DFT results

| Compound | Case | Functional | Remark | Result |
|---|---|---|---|---|
| initially bare diamond(100), with symmetric dimers (2×1), after adsorbing 15.8 F per nm² | 1.01 nm² cell | r2SCAN+rVV10 | from a provisional projection; r2SCAN+rVV10's magnetism here may be an artefact | pre-modification mean ICOHP of the C-C back bonds that survive, at surface C that becomes bonded to 1 added F -12.84 eV; average back-bond ICOHP to C after surface modification (unbroken bonds, surface C with 1 added F) -10.18 eV |
| 4H-SiC(0001), with one H on each top Si atom, after adsorbing 12.2 H per nm² | 0.98 nm² supercell | r2SCAN+rVV10 | a rebuilt layer, which a real surface needn't reach; from a provisional projection; on the hexagonally stacked one of this polytype's two terraces | mean ICOHP of the intact Si–C back bonds before modification, for surface Si bonded to 1 H of the added atoms -7.13 eV; average Si-C back-bond ICOHP after surface modification (unbroken bonds, surface Si with 1 added H) -7.21 eV |